{"formula": "O interstitial in amorphous In-Ga-Zn-O (In:Ga:Zn = 3:2:1)", "case": "site where it relaxes to a peroxide ion at charge 0, O bonded to In (2.28, 2.43, 2.49 Å) and its partner O bonded to In (2.14, 2.20, 2.43 Å)", "xc": "r²SCAN", "remark": "a learned potential made the glass; not checked against measurements, and a related check on crystals missed; a single hole may be bound too weakly; one site in one model; a lower form of another sort isn't counted; the holes would rather be in the valence band", "effective electron correlation energy (U) [eV]": -0.57}
{"formula": "an N vacancy near the interface of Si3N4 on the polar faces of Al0.25Ga0.75N", "case": "5.0 Å into the amorphous Si3N4 from interface 1, the metal face, (0001), of Al0.25Ga0.75N against Si3N4, at a site bonded to 3 Si", "xc": "HSE06", "remark": "one site in one model; includes a wider rearrangement of the stack; this method missed its lab check", "defect effective U parameter centered on charge state 0 [eV]": 0.59}
{"formula": "interstitial H near the interface of Al2O3 on cation-terminated In0.5Ga0.5As(001)", "case": "4.3 Å into the In0.5Ga0.5As from interface 1, the upper cation-terminated (001) face of In0.5Ga0.5As against Al2O3, bonded to 1 As at charge +1, bonded to 1 Ga at charge -1", "xc": "HSE06", "remark": "one site in one model; its depth differs with its charge; this method missed its lab check", "defect effective U parameter centered on charge state 0 [eV]": -0.73}
{"formula": "oxygen interstitial near the heterointerface of an amorphous HfO2 film on amorphous SiO2", "case": "in HfO2 (amorphous), d = 2.1 Å from interface 2, bonded neighbours 1 Hf + 1 Si and 2 Hf + 1 Si in charge states 0 and -2, respectively", "xc": "TASK", "remark": "one site in one model; the defect moves or rebonds away from this site; its depth differs with its charge; the same calculation in HSE06 missed its lab check", "defect effective U parameter centered on charge state -1 [eV]": -0.59}
{"formula": "nitrogen vacancy near the Al2O3/Al0.25Ga0.75N(0001) interface", "case": "in Al0.25Ga0.75N, 6.1 Å from interface 2 (Al0.25Ga0.75N (000-1), N face, against Al2O3), 1 Al + 3 Ga neighbours", "xc": "HSE06", "remark": "one site in one model; this method missed its lab check", "defect effective U parameter centered on charge state +2 [eV]": -0.19, "defect effective U parameter centered on charge state +1 [eV]": 2.68, "defect effective U parameter centered on charge state 0 [eV]": 0.19}
{"formula": "N vacancy near the amorphous Al2O3/amorphous Si3N4 interface", "case": "4.1 Å from interface 2 in a-Si3N4, coordinated by 2 Si", "xc": "HSE06", "remark": "one site in one model; its rebonding leaves an atom further out short of a bond; not converged with the cell's size; this method missed its lab check", "defect effective U parameter centered on charge state +2 [eV]": -0.55}
{"formula": "P replacing In near the interface of Al2O3 on In-terminated InP(001)", "case": "interface 1 (Al2O3 on the upper cation-terminated (001) face of InP), 3.0 Å into InP, bonded to 4 P", "xc": "HISS", "remark": "one site in one model; includes a wider rearrangement of the stack; not converged with the cell's size; the same calculation in HSE06 missed its lab check", "defect effective U parameter centered on charge state +1 [eV]": -0.83}
{"formula": "O vacancy near the amorphous La2O3/amorphous HfO2 interface", "case": "3.5 Å from interface 1 in a-La2O3, coordinated by 4 La", "xc": "HSE06", "remark": "one site in one model; a lower electronic state wasn't relaxed; includes a wider rearrangement of the stack; not converged with the cell's size; this method missed its lab check", "defect effective U parameter centered on charge state -1 [eV]": -0.26}
{"formula": "interstitial O in amorphous Ga-Zn oxide (Ga:Zn = 1:1)", "case": "at a site where it rests at charge 0 as a peroxide ion, with O bonded to Ga at 1.92 Å, Ga at 1.93 Å, and O bonded to Zn at 2.04 Å, Zn at 2.13 Å", "xc": "HISS", "remark": "a learned potential made the glass; not checked against measurements, and a related check on crystals missed; a single hole may be bound too weakly; one site in one model; may include the glass's own relaxation; includes a lasting rearrangement of the glass; a lower form of another sort isn't counted", "effective electron correlation energy (U) [eV]": -1.37}
{"formula": "interstitial H in the HfO2/Ge(001) interface region", "case": "0.2 Å into the amorphous HfO2 from interface 1, the upper (001) face of Ge against HfO2, bonded to 1 O at charge +1, bonded to 1 O at charge -1", "xc": "r²SCAN", "remark": "one site in one model; includes a wider rearrangement of the stack; the H stays a proton, with its electrons on the stack's own atoms; its depth differs with its charge; the same calculation in HSE06 missed its lab check", "defect effective U parameter centered on charge state 0 [eV]": -0.28}
{"formula": "oxygen vacancy close to the interface between nitrided SiO2 and Si(001)", "case": "0.9 Å into Si from interface 1, 2-fold Si-coordinated site", "xc": "TASK", "remark": "one site in one model; the same calculation in HSE06 missed its lab check", "defect effective U parameter centered on charge state -1 [eV]": -1.55}
{"formula": "interstitial O near the interface of amorphous ZrO2 on amorphous Al2O3", "case": "0.2 Å into the amorphous Al2O3 from interface 2, bonded to 1 Al + 1 O + 2 Zr at charge 0, bonded to 1 Al + 2 Zr at charge -2", "xc": "r²SCAN", "remark": "one site in one model; not converged with the cell's size; the same calculation in HSE06 missed its lab check", "defect effective U parameter centered on charge state -1 [eV]": -0.28}
{"formula": "missing Si atom close to the HfO2/Si(001) heterointerface", "case": "0.3 Å into the Si from interface 2, the lower (001) face of Si against HfO2, at a site bonded to 2 O + 2 Si", "xc": "HSE06", "remark": "one site in one model; the defect moves or rebonds away from this site; includes a wider rearrangement of the stack; this method missed its lab check", "defect effective U parameter centered on charge state +1 [eV]": -2.24, "defect effective U parameter centered on charge state 0 [eV]": 2.25}
{"formula": "N_O near the a-Al2O3/a-InGa3Zn2O8 interface", "case": "d = 6.3 Å from interface 1 into a-InGa3Zn2O8, first shell 1 Ga / 2 In / 1 Zn", "xc": "HSE06", "remark": "one site in one model; not converged with the cell's size; this method missed its lab check", "defect effective U parameter centered on charge state 0 [eV]": -0.36}
{"formula": "interstitial O near the interface of SiO2 on the polar faces of Al0.25Ga0.75N", "case": "0.5 Å into the amorphous SiO2 from interface 2, the N face, (000-1), of Al0.25Ga0.75N against SiO2, bonded to 1 Ga + 1 Si at charge +2, bonded to 1 Ga + 1 Si at charge -2", "xc": "r²SCAN", "remark": "one site in one model; includes a wider rearrangement of the stack; the defect moves or rebonds away from this site; an unsure charge correction; its depth differs with its charge; the same calculation in HSE06 missed its lab check", "defect effective U parameter centered on charge state -1 [eV]": -2.48}
{"formula": "V_Si near the polar-face nitrided SiO2–4H-SiC interface", "case": "6.4 Å into the 4H-SiC from interface 2, the C face, (000-1), of 4H-SiC against nitrided SiO2, at a site bonded to 4 C", "xc": "TASK", "remark": "one site in one model; the same calculation in HSE06 missed its lab check", "defect effective U parameter centered on charge state -2 [eV]": 0.44, "defect effective U parameter centered on charge state -3 [eV]": 0.49}
{"formula": "oxygen vacancy near the Al2SiO5/GaN(0001) interface", "case": "3.3 Å into a-Al2SiO5 from interface 1, Ga-face GaN(0001)/a-Al2SiO5, site bonded to 2 Al and 1 Si", "xc": "r²SCAN", "remark": "one site in one model; includes a wider rearrangement of the stack; not converged with the cell's size; a lower structure may be missing; the same calculation in HSE06 missed its lab check", "defect effective U parameter centered on charge state +1 [eV]": -2.52}
{"formula": "oxygen interstitial close to the SiO2/Si3N4 interface", "case": "depth of 1.4 Å in amorphous Si3N4 from interface 2, 2 Si neighbor(s) in charge state +2, 2 Si neighbor(s) in charge state -2", "xc": "HISS", "remark": "one site in one model; includes a wider rearrangement of the stack; the defect moves or rebonds away from this site; not converged with the cell's size; its depth differs with its charge; the same calculation in HSE06 missed its lab check", "defect effective U parameter centered on charge state +1 [eV]": 0.65}
{"formula": "carbon interstitial near the heterointerface of an amorphous SiO2 film on amorphous InGaZnO4", "case": "on the amorphous InGaZnO4 side of interface 2 at 1.4 Å, 1 Ga + 2 O neighbours in the +2 state and 2 O + 1 Zn in the 0 state", "xc": "TASK", "remark": "one site in one model; includes a wider rearrangement of the stack; the defect moves or rebonds away from this site; not converged with the cell's size; the same calculation in HSE06 missed its lab check", "defect effective U parameter centered on charge state +1 [eV]": -1.66}
{"formula": "O interstitial in amorphous Ga-Zn-O (Ga:Zn = 2:1)", "case": "at a site where it rests at charge 0 as a peroxide ion, with O bonded to Ga at 1.90 Å, and O bonded to Zn at 2.05 Å, Zn at 2.08 Å, Ga at 2.19 Å", "xc": "HSE06", "remark": "a learned potential made the glass; not checked against measurements, and a related check on crystals missed; a single hole may be bound too weakly; one site in one model; includes a lasting rearrangement of the glass", "effective electron correlation energy (U) [eV]": -0.54}
{"formula": "H_i near the SiO2/Si0.5Ge0.5(001) interface, Si0.5Ge0.5 strained to Si", "case": "depth of 0.6 Å in amorphous SiO2 from interface 1, 1 Si neighbor(s) in charge state +1, 1 Si neighbor(s) in charge state -1", "xc": "TASK", "remark": "one site in one model; includes a wider rearrangement of the stack; its rebonding leaves an atom further out short of a bond; the same calculation in HSE06 missed its lab check", "defect effective U parameter centered on charge state 0 [eV]": 0.54}
{"formula": "(O2)_i in amorphous In–Ga–Zn–O (In:Ga:Zn = 1:1:2)", "case": "void-adjacent site where it sits as triplet O2 in charge state 0, neither O bonded to a metal", "xc": "HSE06 (relaxed in HSE06)", "remark": "a learned potential made the glass; not checked against measurements, and a related check on crystals missed; one site in one model; includes a lasting rearrangement of the glass", "effective electron correlation energy (U) [eV]": 0.12}
{"formula": "hydrogen interstitial near the heterointerface of an amorphous La2O3 film on amorphous SiO2", "case": "z = 3.5 Å into a-SiO2 (z = 0 at interface 2), nearest bonded atoms 1 O at q = +1 and 1 Si at q = -1", "xc": "HISS", "remark": "one site in one model; includes a wider rearrangement of the stack; its depth differs with its charge; the same calculation in HSE06 missed its lab check", "defect effective U parameter centered on charge state 0 [eV]": -3.08}
{"formula": "a Ga vacancy near the interface of HfO2 on GaN(0001)", "case": "6.1 Å into the GaN from interface 1, the Ga face, (0001), of GaN against HfO2, at a site bonded to 4 N", "xc": "r²SCAN", "remark": "one site in one model; the defect moves or rebonds away from this site; a broken-symmetry spin state; the same calculation in HSE06 missed its lab check", "defect effective U parameter centered on charge state +2 [eV]": -0.30, "defect effective U parameter centered on charge state +1 [eV]": -0.14}
{"formula": "oxygen interstitial near the heterointerface of an amorphous HfO2 film on amorphous In2O3", "case": "charge-dependent bonding (+2: 2 In + 1 O, -2: 4 In), 1.4 Å within a-In2O3 from interface 1", "xc": "TASK", "remark": "one site in one model; not converged with the cell's size; its depth differs with its charge; the same calculation in HSE06 missed its lab check", "defect effective U parameter centered on charge state 0 [eV]": 1.18}
{"formula": "interstitial H near the interface of GeO2 on Ge(001)", "case": "2.5 Å into the Ge from interface 2, bonded to 1 O at charge +1, bonded to 1 Ge at charge -1", "xc": "r²SCAN", "remark": "one site in one model; includes a wider rearrangement of the stack; not converged with the cell's size; its depth differs with its charge; the same calculation in HSE06 missed its lab check", "defect effective U parameter centered on charge state 0 [eV]": -0.23}
{"formula": "Fe on Ga's site near the interface of amorphous Al2O3 on amorphous InGaZnO4", "case": "0.4 Å into the amorphous InGaZnO4 from interface 2, at a site bonded to 5 O", "xc": "TASK", "remark": "one site in one model", "defect effective U parameter centered on charge state 0 [eV]": 2.43}
{"formula": "interstitial H near the interface of amorphous Al2O3 on ZnO(11-20)", "case": "z = 2.7 Å into a-Al2O3 (z = 0 at interface 1), nearest bonded atoms 1 O at q = +1 and 2 Al at q = -1", "xc": "HSE06", "remark": "one site in one model; not converged with the cell's size; this method missed its lab check", "defect effective U parameter centered on charge state 0 [eV]": -5.08}
{"formula": "Al-vacancy defect near the interface of pseudomorphically strained Al0.25Ga0.75N on GaN(0001)", "case": "interface 2: N-polar GaN(000-1) in contact with Al0.25Ga0.75N, site 1.0 Å into Al0.25Ga0.75N with 4 N neighbours", "xc": "HSE06", "remark": "one site in one model; the defect moves or rebonds away from this site; this method missed its lab check", "defect effective U parameter centered on charge state +3 [eV]": 0.90}
{"formula": "As-vacancy defect near the interface of pseudomorphically strained In0.5Al0.5As on In0.5Ga0.5As(001)", "case": "2.2 Å deep in In0.5Al0.5As from interface 1, site coordinated by 2 Al and 2 In", "xc": "HISS", "remark": "one site in one model; the defect moves or rebonds away from this site; includes a wider rearrangement of the stack; not converged with the cell's size; the same calculation in HSE06 missed its lab check", "defect effective U parameter centered on charge state -2 [eV]": -0.19}
{"formula": "O-vacancy defect near the interface between SiO2 and Ge(001)", "case": "5.3 Å from interface 2 in a-SiO2, coordinated by 2 Si", "xc": "r²SCAN", "remark": "one site in one model; the same calculation in HSE06 missed its lab check", "defect effective U parameter centered on charge state +1 [eV]": -2.14}
{"formula": "sulfur on the oxygen site near the a-HfO2/1L-MoS2 interface", "case": "5.5 Å from interface 2 in a-HfO2, coordinated by 3 Hf", "xc": "r2SCAN+rVV10", "remark": "one site in one model; not converged with the cell's size; its depth differs with its charge; the same calculation in HSE06 missed its lab check", "defect effective U parameter centered on charge state +3 [eV]": -0.47, "defect effective U parameter centered on charge state +2 [eV]": 1.28, "defect effective U parameter centered on charge state +1 [eV]": -0.88}